Computed values

Q: What does HSE give for a (010)-oriented surface of LaNbO<sub>4</sub> (P2/c) (5.7 Å thick layer)?
A: The surface energy σ is 0.96 J/m².

Task: estimate the GGA-PBEsol result for a (001) film of Rh (about 9 Å thick, with Ru for the outermost Rh).
Answer: vacuum work function 5.21 eV

Task: estimate the r2SCAN+rVV10 result for a neutral tin-site vacancy (V<sub>Sn</sub>) (site 2 of 4) in SnGeSe<sub>2</sub> (Cm) (48-atom cell, μ<sub>i</sub> = μ<sub>i</sub>(pure element)) (remark: doubtful: it includes the strain energy of another functional's geometry).
Answer: defect formation enthalpy ΔH<sub>f</sub> 0.81 eV

Q: What does r²SCAN give for a sheet of SnBiSbTe4?
A: The ionization potential is 5.08 eV.